DFT results

r²SCAN+rVV10 gives In2TaBr8 [P-1] a conduction-band effective mass of 0.38 m_0.
r²SCAN+rVV10 gives Bi2AlSe2BrCl4 [P-1] a conduction-band effective mass of 0.28 m_0.